DFT results

rev-vdW-DF2//r2SCAN+rVV10 run on initially bare monoclinic ZrO2(-111), after replacing 6.8 O per nm² by 2 F each, 1.33 nm² cell finished: ΔE_vac vs. the unmodified surface (referenced to the potential deep in the slab) = 2.07 eV
HSE06 (partly with r2SCAN force constants) + T-matrix and Boltzmann transport run on AlAs, interstitial zinc atom (Zn_i), charge +2, no free-carrier scattering, 1e20 defects/cm³ (remark: the same calculation in r2SCAN missed its lab check on dopants that give free carriers; the defect's scattering is probably a little low) finished: average phonon-defect relaxation rate 1/τ at 0.5 THz, force-constant change only = 0.0018 ns⁻¹, average phonon-defect relaxation rate 1/τ at 1 THz, force-constant change only = 0.045 ns⁻¹, average phonon-defect relaxation rate 1/τ at 1.5 THz, force-constant change only = 0.48 ns⁻¹, average phonon-defect relaxation rate 1/τ at 2 THz, force-constant change only = 5.6 ns⁻¹, average phonon-defect relaxation rate 1/τ at 3 THz, force-constant change only = 56 ns⁻¹, average phonon-defect relaxation rate 1/τ at 4 THz, force-constant change only = 63 ns⁻¹
PBEsol on r2SCAN geometries run on MoSi2 (I4/mmm, no. 139), solute Na atoms, rich limits set by the pure elements or spontaneous vacancies, ignoring other compounds (remark: not checked against measurements; may not be converged with the cell's size; this route is in doubt) finished: Mo-rich equilibrium activation enthalpy of interstitial diffusion, with its most stable site as the zero of energy = 7.04 eV, Si-rich equilibrium activation enthalpy of interstitial diffusion, with its most stable site as the zero of energy = 6.77 eV
rev-vdW-DF2 run on the reaction Co(Me-amd)* → Co(CH3NC(CH3)NCH2)* + H* on Al/Co-terminated CoAl(110), Me-amd: N,N'-dimethylacetamidinate (remark: this method missed its lab check) finished: transition-state energy relative to the adsorbed reactant = 0.31 eV
PBEsol run on CoSi2, open step along [11-2] on the (111) surface, fluorite structure, unreconstructed, terrace ending in a whole Si-Co-Si layer, one layer high, from the vicinal (153) surface with terraces 5.6 Å wide, second lowest-energy edge termination in PBEsol at midway chemical potentials, whose least coordinated atom is Si with 5 neighbours, stoichiometric, for the Si atom with 5 neighbours within 2.76 Å finished: displacement Δz from the ideal bulk site along the outward normal of the vicinal surface = -0.12 Å, average relative bond-length change Δd/d_bulk = -2.5 %
r2SCAN run on amorphous In-Ga-Zn oxide (In:Ga:Zn = 2:1:1), O atom (bonded to 3 In and 1 Ga; 2.94 Å from the defect) at an O vacancy (charge 0; the missing O was bonded to 2 In and 1 Ga; nearest metals In at 1.6 Å, In at 1.8 Å, In at 2.7 Å, Ga at 2.8 Å and Ga at 3.4 Å) (remark: not checked against measurements; a learned potential made the glass; with the core hole its sign may differ) finished: initial-state ΔBE(O 1s) vs. the O mean in the defect-free film = 0.19 eV, initial-state ΔBE(O 1s) vs. the same atom without the defect = 0.37 eV
rev-vdW-DF2 run on the reaction SiCH3* + H* → CH4* + Si* on Si-terminated C49-TiSi2(021) (axes a < c < b) (remark: not checked against measurements) finished: reaction energy with each species adsorbed separately = 0.56 eV
HSE06 on r2SCAN+rVV10 geometries run on polar Pca2₁ HfO2 containing Y on 6.25% of cation sites together with compensating O-site vacancies on 1.56% of O sites, (111) film at 0% biaxial strain, one quasi-random Hf30Y2O63 cell (remark: not checked against measurements) finished: computed electronic band gap (counting any defect levels) = 4.94 eV
r2SCAN+rVV10 run on clean Cu(111), tetrakis(dimethylamido)hafnium adsorbed on a full inhibitor layer of ethanol (bound by EtOH → C2H5O* + ½ H2; 4.7 per nm²), 1.48 nm² cell (remark: not checked against measurements) finished: adsorption energy for molecular (undissociated) adsorption, negative if favorable = -0.64 eV
PBEsol run on NaCl-type Al0.83Sc0.17N with In substituting 12.5% of the cations, stress-free, one quasi-random Al34Sc8In6N48 cell (remark: the same calculation in r2SCAN+rVV10 missed its lab check) finished: ΔE relative to wurtzite = 222.8 meV per formula unit
r2SCAN-D4//ωB97X-D3(BJ) run on gas-phase dissociation MeCHO → CH2CHO + H, parent molecule: acetaldehyde (remark: not checked against measurements) finished: energy required to break the bond at T = 0 K = 3.81 eV
CCSD(T)//ωB97X-D3(BJ) run on gas-phase dissociative electron attachment e⁻ + Si(vinyl)F → Si(vinyl)⁻ + F (remark: not checked against measurements) finished: E_th (thermochemical, 0 K) = 5.19 eV
PBEsol on r2SCAN geometries run on NNb (P-6m2, no. 187), molybdenum diffusion by exchange with a vacancy, on Nb's site, paired with a vacancy of Nb (remark: not checked against measurements; activation energies built on it missed their lab check) finished: migration energy along [001] = 3.29 eV, upper bound on the migration barrier for three-dimensional diffusion = 3.57 eV, E_saddle,max (solute hops) − E_min (solute–vacancy pair) = 1.67 eV
r2SCAN+rVV10 run on a-SiN:H with 20 at.% H (Si44N62H26 model), one Xe atom, at one cell's lowest site, centred 2.87 Å from the nearest atom of the undisturbed glass, closest contact Xe to H 2.88 Å (remark: not checked against measurements; the glass is a bond-switching model) finished: incorporation energy E_inc (free-gas reference, negative means bound) = -0.49 eV, zero-point correction to the dissolution energy = 0.01 eV
harmonic transition-state theory on rev-vdW-DF2 run on reaction Rh(CH2CHCH2)3* + O* → Rh(CH2CHCH2)2* + CH2CHCH2O* on the Rh(111) surface (remark: this method missed its lab check on barriers; a lower path, on which other bonds change too, may exist; only an estimate, as no saddle converged) finished: 200 °C forward rate constant per site at unit coverages, log10(k/s⁻¹) = 10.5, 300 °C forward rate constant per site at unit coverages, log10(k/s⁻¹) = 10.9, 400 °C forward rate constant per site at unit coverages, log10(k/s⁻¹) = 11.1, base-10 logarithm of the per-site reverse rate constant in s⁻¹ at 300 °C and unit coverages = -4.6
B2GP-PLYP-D3(BJ)//ωB97X-D3(BJ) run on gas-phase ion-pair formation e⁻ + Zn(OH)(iPr-amd) → Zn(iPr-amd)⁺ + OH⁻ + e⁻, iPr-amd: N,N'-diisopropylacetamidinato (remark: not checked against measurements) finished: E_th (thermochemical, 0 K) = 8.86 eV
PBEsol run on (K, Ta) co-doped Ruddlesden-Popper Sr3Ti2O7 (2 K on Sr sites and 2 Ta on Ti sites per 2 formula units), lowest arrangement found, stress-free, space group C2, the ideal Ruddlesden-Popper cell's axes a ≤ b (remark: not checked against measurements; includes local shifts around the defects) finished: average polar displacement of Ti along a = 0.000 Å, mean Ti polar displacement ⟨u_b⟩ = 0.000 Å, site-averaged Ti polar displacement δ_c = 0.116 Å
ωB97M-V/SMD//B3LYP-D4 with no outer waters run on aqueous [Co(C2H3N3)(OH)(H2O)4]²⁺, octahedral, singlet, ligand bound by 1 ring N, protonated at ring N; ligand, in any protonation state: 1,2,4-triazole finished: HOMO energy = -10.660 eV, LUMO level (possibly a diffuse orbital) = -0.471 eV, solvation energy ΔE_solv in implicit solvent = -855.1 kJ mol⁻¹, magnitude of the dipole moment with the center of mass as origin = 5.46 D
r2SCAN-D4/SMD//B3LYP-D4 run on wet-etch step in which aqueous H2O2 breaks the Ge-O bond of the GeO2 cluster model Ge(OH)3-OGe(OH)3 while keeping its own O-O bond, 3 further explicit waters, etchant at 1 mol/L, associative path (remark: this method missed its lab check) finished: overall free-energy barrier ΔG‡ (25 °C, largest climb from the reactants or any earlier minimum) = 34.8 kJ mol⁻¹, log10 of the Eyring rate constant per bond (s⁻¹) at 25 °C and 1 M etchant = 6.7
PBEsol on r2SCAN geometries run on the midpoint of the slip by 1/6[11-2] on (111) in a random fcc Cu0.75Zn0.25 alloy, without segregation (remark: not checked against measurements) finished: generalized stacking-fault energy γ_GSF = 147 mJ/m²
TASK run on O vacancy with added H near the amorphous HfO2/amorphous InGaZn4O7 interface, 1.8 Å into the amorphous InGaZn4O7 from interface 1 (remark: one site in one model; shallow levels aren't counted; the passivant doesn't stay bonded at the defect; includes a wider rearrangement of the stack) finished: stable charge state q at E_F = E_V (amorphous InGaZn4O7) = 3 e, equilibrium charge state at E_F = E_C in a-InGaZn4O7 = 1 e
ωB97M-V//ωB97X-D3(BJ) run on gas-phase dissociation TiF4(thf)⁺ (in loosely held pieces) → TiF3(thf) + F⁺, thf: tetrahydrofuran (remark: not checked against measurements) finished: dissociation energy D_0 = 12.93 eV
CCSD(T)//PBE0-D3(BJ) run on gas-phase reaction SiH2(NEt2)2 + H2O → SiH(NEt2)2(OH) + H2 (remark: not checked against measurements; the barrier from the reactants' complex may be much higher) finished: one-step barrier height in enthalpy at 298 K with respect to the free reactants = 122.5 kJ mol⁻¹
ωB97M-V//ωB97X-D3(BJ) run on the gas-phase dissociation In(NCO)2⁻ → In(NCO)⁻ + NCO (remark: not checked against measurements) finished: dissociation energy D_0 = 4.63 eV
r2SCAN-D4//PBE0-D3(BJ) run on gas-phase reaction BeF2 → BeF + F (remark: not checked against measurements) finished: bond dissociation enthalpy, ΔH_298 = 675.3 kJ mol⁻¹
LDA on r2SCAN+rVV10 geometries run on polar o-phase (Pca21) ZrO2 (001) film with 6 layers of metal ions and vacuum on both sides, polar axis c, 1×2 cell, with 2 × (OH⁻ added on the positive face and H⁺ added on the negative face), doped with 1 Al for Zr and 1 interstitial H per 53 Å² cell, dopants in the outermost cation layer at the polarization's positive face (remark: not checked against measurements; sensitive to the arrangement of H) finished: change in vacuum-level discontinuity on dopant incorporation (surface with positive polarization charge minus surface with negative polarization charge) = -0.26 eV
HSE06 run on polar orthorhombic (Pca21) ZrO2 with Co on 3.12% of the cation sites and compensating vacancies on 1.56% of the O sites, stress-free, one quasi-random Zr31CoO63 cell (remark: the cell is held, and may deform if free) finished: average clamped static dielectric constant = 24.7, static relative permittivity ε_r along the long axis a at constant strain = 20.8, ε_b at fixed strain (static) = 26.1, polar-axis (c) static dielectric constant, strain-clamped = 27.1
PBEsol + Landauer transport run on Σ33 (441)[1-10] symmetric tilt grain boundary in CsCl-type NiAl (remark: the same calculation in r2SCAN missed its lab check on pure metals' clean boundaries) finished: areal resistance = 0.531 fΩ m², mean electron reflectance = 35.7 %, G/A (Landauer) = 0.6726 ×10¹⁵ S/m²
DD-PBE0 on HSE06 geometries run on GaInO4Zn (P2/m, no. 10), fluorine-fluorine pair (F_i–F_O), Ga and Zn ordered in rows, charge +1, spin 1/2, on the O site with 2 Ga and 2 Zn at a mean 1.99 Å, about C1 symmetry, nucleus: Ga with 5 O at 1.89 to 2.09 Å, 3.5 Å from the atom with the most spin (remark: the isotropic part lacks core polarization) finished: ⁶⁹Ga isotropic hyperfine coupling = -55.2 MHz, ⁶⁹Ga anisotropic hyperfine parameter b (A∥ = a + 2b) = 1.77 MHz
ωB97M-V//PBE0-D3(BJ) in PySCF run on gas-phase reaction WCp2H2 + NH3 → WCpH2(NH2) + CpH (remark: not checked against measurements; the barrier from the reactants' complex may be much higher) finished: one-step barrier height in enthalpy at 298 K with respect to the free reactants = 197.2 kJ mol⁻¹
HSE06 on r2SCAN+rVV10 geometries run on Al,Ce-codoped polar orthorhombic (Pca2_1) HfO2 with Al on 6.25% and Ce on 3.12% of the cation sites and compensating vacancies on 1.56% of the O sites, stress-free, one quasi-random Hf29Al2CeO63 cell (remark: not checked against measurements) finished: computed electronic band gap (counting any defect levels) = 3.47 eV
r2SCAN run on scandium-doped wurtzite AlN (29.2% of cation sites), stress-free, one quasi-random Al34Sc14N48 cell finished: basal-plane static dielectric constant at fixed strain = 9.28, low-frequency dielectric constant for E ∥ c, clamped cell = 12.30